Computed values

rutile O2Sn, N_O–N_O complex, charge -1, spin 1/2, about Cs symmetry, nucleus: Sn with 5 O at 2.04 to 2.09 Å and 1 N at 2.10 Å, 2.1 Å from the atom with the most spin by hybrid DFT (HSE06) → site spin magnetisation (Voronoi-cell integration) -0.005 electrons, s-orbital spin population in the atom's PAW sphere -0.007 electrons, p-projected spin magnetization within the atom's PAW sphere -0.008 electrons, d-orbital spin population in the atom's PAW sphere 0.002 electrons, f component of the site's PAW-sphere spin magnetisation 0.003 electrons
acid hydrolysis of the Ge–Si bond in the SiGe cluster model Ge(SiH3)3-SiH3 by aqueous H3O⁺, dissociative route in 1 M etchant with 3 extra explicit solvent waters by ωB97M-V/C-PCM//B3LYP-D4 (remark: this method missed its lab check; ωB97M-V's barriers for Ge and SiGe are far above those from measured etch rates) → free energy of activation ΔG_act (25 °C, max. rise from reactants or any prior minimum) 208.1 kJ mol⁻¹, log10 of the Eyring rate constant per bond (s⁻¹) at 25 °C and 1 M etchant -23.7
excess Bi atom in non-crystalline Ta50C25N25, inserted into the largest voids, then relaxed, average over sites by RPBE on r2SCAN geometries (remark: the same calculation in r2SCAN missed its lab check; a learned potential made the glass; other atoms move most in some hops; single hops understate the barrier to diffusion) → lowest hopping barrier (single jump) 3.33 eV
amorphous multicomponent oxide with In, Ga and Zn cations in a mole ratio of 2:1:1, Ga atom (with a share of the trapped electrons; neighbours O at 1.88, 1.92 and 1.99 Å; nearest metal Zn at 2.55 Å; 1.58 Å from the defect) at an O vacancy with one H 3.1 Å away (charge -1; as H on metal; the missing O was bonded to 1 Ga and 2 Zn; the metals nearest to the vacant site are Zn at 1.6 Å, Ga at 1.6 Å, Zn at 2.2 Å, Zn at 2.6 Å and In at 3.3 Å) by HSE06 ΔSCF on r2SCAN geometries (remark: not checked against measurements; a learned potential made the glass; the structure isn't a minimum in HSE06; it may ionize in a larger cell; metals trap two of the electrons, and in HSE06 such forms are almost never as stable as charge +1; without the cell's charged background, about 0.2 eV higher per unit of positive charge) → XPS chemical shift ΔE_b of the Ga 2p level relative to its mean in the defect-free film -0.79 eV
zinc blende InP (F-43m), V_In–Hf_In complex, in the lowest-energy configuration along its migration path by DFT-PBEsol (remark: the same calculation in r2SCAN missed its lab check) → minimum principal component of the elastic dipole tensor, charge state -2, Fermi level at the valence band maximum (positive for expansion) -11.7 eV, intermediate principal component of the defect elastic dipole in charge state -2, Fermi energy at the valence-band maximum, positive for a defect that expands the host -10.6 eV, maximum principal elastic dipole, charge -2, E_F − E_VBM = 0 (positive for expansion) -10.3 eV
gaseous Te(NH2)(NEt2), name: amido(diethylamido)tellurium by binary-encounter-Bethe (BEB) theory on G0W0 levels//ωB97X-D3(BJ) (remark: not checked against measurements) → electron impact energy at maximum σ_ion 68 eV
amorphous In-Ga-Zn oxide (In:Ga:Zn = 1:3:2), O atom (bonded to 1 In, 1 Ga and 2 Zn; 2.83 Å from the defect) at an O vacancy (charge 0; the missing O was bonded to 2 Ga and 1 Zn; nearest metals Ga at 1.5 Å, Ga at 1.5 Å, Zn at 2.0 Å, Ga at 2.9 Å and Zn at 3.5 Å) by LAK on r2SCAN geometries (remark: such values missed their lab check; a learned potential made the glass) → ¹⁷O quadrupole coupling C_Q (eQV_zz/h) 3.84 MHz
reaction Al(C2H5)3* + CuCl* → Al(C2H5)3Cl* + Cu* on Al/Cu-terminated η2-CuAl(001) (axes b < c < a) by harmonic transition-state theory on RPBE//rev-vdW-DF2 (remark: only an estimate, as no saddle converged) → log10 of the forward rate coefficient in s⁻¹ per surface site at 200 °C, for unit coverages of the reactants 2.4, log10 of the forward rate coefficient in s⁻¹ per surface site at 300 °C, for unit coverages of the reactants 4.1, log10 of the forward rate coefficient in s⁻¹ per surface site at 400 °C, for unit coverages of the reactants 5.3, log10 of the reverse rate constant in s⁻¹ at 300 °C, per site at unit coverages 6.5
surface of amorphous InGaZnO4, initially clean, with HBr adsorbed at an areal density of 7.7 nm⁻², 1.16 nm² surface cell by r2SCAN+rVV10 (remark: a rebuilt layer, which a real surface needn't reach; from a provisional projection; one patch of a glass that a learned potential made) → initial mean ICOHP of intact Zn–O backbonds, surface Zn later bonded to 1 added Br -1.88 eV, avg. ICOHP (Zn–O back bonds, intact), after modification, surface Zn bound to 1 added Br -1.64 eV
third intermediate in the aqueous cleavage of the Si-H bond of SiH(NH2)2-H (a cluster model of hydrogen-rich nitride or polysilazane) by F⁻, 3 further explicit waters, etchant at 1 mol/L, associative path; at this point: with the bond broken and a new group on the center by ωB97M-V/SMD//B3LYP-D4 → IAO charge on the central Si atom 1.61 e, charge of the departing H atom in the intrinsic atomic orbital basis -0.64 e
amorphous multicomponent oxide with In, Ga and Zn cations in a mole ratio of 1:3:6, O atom (neighbours Ga at 1.85 Å (which has 4 O), Zn at 1.93 Å (4 O), Zn at 2.03 Å (4 O)), quenched, defect-free, sample ID 8 by LAK ΔSCF on r2SCAN geometries (remark: not checked against measurements; a learned potential made the glass) → XPS chemical shift ΔE_b of the O 1s level relative to its mean in the defect-free film -0.15 eV
monoclinic HfO2 (P21/c), N_i–Nb_Hf complex, charge -1, spin 1/2, about C1 symmetry, nucleus: Hf with 7 O at 2.03 to 2.27 Å, 3.95 Å from the atom with the most spin by PBEsol on HSE06 geometries (remark: hardly checked against measurements for such a metal; this charge is never the stable one; the isotropic part lacks core polarization) → ¹⁷⁷Hf Fermi contact hyperfine interaction 7.20 MHz, ¹⁷⁷Hf dipolar HFC A_dip (A∥ = A_iso + 2A_dip) 0.28 MHz
gas-phase dissociative electron attachment e⁻ + Ge(OH)(iPr-amd) → Ge(OH)⁻ + iPr-amd, iPr-amd: N,N'-diisopropylacetamidinato by ωB97M-V//ωB97X-D3(BJ) (remark: not checked against measurements) → thermodynamic energy threshold E_thr at 0 K 3.18 eV
beta-Si3N4 (P63/m), C on N's site next to Si on N's site, in its lowest form at each charge by DFT (r2SCAN) (remark: not checked against measurements) → relaxation volume in charge state 0 18.5 Å^3, dE_f/dε for biaxial strain in the (001) plane, tension positive, q = 0 -743 meV/%, ∂E_form/∂ε for [100] uniaxial loading with free lateral relaxation, tensile strain positive, charge 0 -215 meV/%
GaN(10-10) terminated with one F per top Ga and one H per top N, after adsorption of 2.0 HF per nm², 0.99 nm² surface cell by r2SCAN+rVV10 (remark: from a provisional projection) → ICOHP(F-H), mean for added F bonded to 1 H -9.22 eV, average F–H ICOBI of added F atoms coordinated to 1 H 0.65
wurtzite AlN (P63mc), C on N's site next to a vacancy of Al, net spin 0 μB at charge 0 and 1 μB at charge -1, in a metastable form at charge 0 by DD-r2SCAN (remark: one charge is never the lowest (negative U); the same atoms are lower as another defect; a lower electronic state was found; such values missed their lab check) → E_rel (q = 0, from the q = -1 geometry) 0.47 eV, Huang–Rhys factor on the q = 0 potential energy surface, starting from the q = -1 structure 7.6, effective mode energy in charge state 0, one-dimensional 0/-1 configuration coordinate 47 meV, E_rel (q = -1, from the q = 0 geometry) 0.57 eV, Huang–Rhys factor on the q = -1 potential energy surface, starting from the q = 0 structure 7.9, effective mode energy in charge state -1, one-dimensional 0/-1 configuration coordinate 60 meV
hydroxylated α-Al2O3(0001), with 15.3 bridging OH per nm², then modified (OH replaced by Cl: 15.3 per nm²), recoil ejection of Al2Cl5 from the surface, kick along the outward normal to the group Al2Cl5 as a whole, which has 2 Al-Cl bonds to the surface and whose Al lies 1.71 Å below the highest atom, 1.37 nm² cell at 0 K, one trajectory after a recoil of 3.395 eV by r2SCAN molecular dynamics → potential energy gained by the system at time 32.04 fs 0.22 eV, potential energy gained by the system at time 65.04 fs 0.37 eV, potential energy gained by the system at time 98.04 fs 0.50 eV, potential energy gained by the system at time 137.04 fs 0.64 eV, potential energy gained by the system at time 176.04 fs 0.70 eV, potential energy gained by the system at time 218.04 fs 0.66 eV
amorphous multicomponent oxide with In, Ga and Zn cations in a mole ratio of 2:3:1, Ga atom (bonded to 5 O; 3.10 Å from the defect) at an O vacancy holding one H (charge +1; as H on metal; the missing O was bonded to 2 In and 2 Ga; nearest metals In at 2.1 Å, Ga at 2.2 Å, Ga at 2.4 Å, In at 2.5 Å and Zn at 2.9 Å) by DFT (r2SCAN) (remark: not checked against measurements; a learned potential made the glass; without the cell's charged background, about 0.2 eV higher per unit of positive charge; with the core hole its sign may differ) → Ga 1s binding energy shift without final-state effects, relative to the Ga average in the defect-free film 0.08 eV, ΔE_B(Ga 1s, initial state) with respect to the same site in the defect-free cell 0.05 eV
interstitial H in amorphous In-Ga-O with an In/Ga atomic ratio of 1/1, Δμ = 0 relative to ½H2, E_F = CBM, sample 8 with 180 atoms by hybrid DFT (HSE06) (remark: a learned potential made the glass; the activation energy is too high, to judge by measurements) → sum of the lowest formation energy and the long-range migration barrier, charge +1 0.45 eV
In2O3 in the amorphous phase, In atom (bonded to 4 O; to 5 O without the defect; 3.07 Å from the defect) at interstitial H (charge -1; as a hydroxyl; nearest metals In at 2.5 Å, In at 2.7 Å, In at 2.9 Å, In at 2.9 Å and In at 3.1 Å) by LAK on r2SCAN geometries (remark: such values missed their lab check, which had only other elements; a learned potential made the glass; the structure isn't a minimum in HSE06; it may ionize in a larger cell; metals trap two of the electrons, and in HSE06 such forms are almost never as stable as charge +1) → nuclear quadrupole interaction constant C_Q(¹¹⁵In) -239 MHz
sublimation 1/3 Al3(C5Me5)3H6(s) → AlC10H17(g), molecular crystal, C₂ᵥ⁹ (Pna2₁), Z = 4 by r2SCAN-D4//rev-vdW-DF2 (remark: the same calculation in rev-vdW-DF2 missed its lab check on differences between like compounds) → static sublimation energy without vibrational contributions 119.4 kJ mol⁻¹, heat of sublimation at 298 K (approximated as static energy − 2RT) 114.5 kJ mol⁻¹
aqueous Si–N bond cleavage in Si(NH2)(OH)2-NH2 (Si3N4 cluster model) by H2O with the assistance of NH3, explicit solvation by 3 further H2O, 1 mol dm⁻³ etchant, by an associative mechanism by ωB97M-V/SMD//B3LYP-D4 (remark: this method missed its lab check; in ωB97M-V/SMD it lies below a neighboring minimum, so is no barrier from that side) → Gibbs free energy change from the isolated reactants to the second transition state (hydrogen transfer) at 25 °C 15.8 kJ mol⁻¹
the reaction cyclo[CH(O)CH2CH2CHCHCH2CH2CH]* → cod* + O* on Pt(111), cod: 1,5-cyclooctadiene by r2SCAN+rVV10//rev-vdW-DF2 (remark: the same calculation in rev-vdW-DF2 missed its lab check) → intrinsic activation energy of the surface step, from the adsorbed reactant 1.00 eV
wurtzite Al0.67Sc0.33N(0001) capacitor with Ru(0001) electrodes under short-circuit boundary conditions, 8 cation planes thick, ordered alloy with zigzag chains of the rarer cation, hcp Ru strained to fit the film, abrupt single-domain model, with 2/3 N added for each outermost cation at its top interface, polarized away from the top interface by PBEsol with a finer k-mesh on r2SCAN+rVV10 geometries (remark: not checked against measurements; includes any change in the interface's reconstruction) → nitrogen addition energy measured from the stoichiometric interface, with an uncorrected N2 reference at 0 K 0.50 eV per N added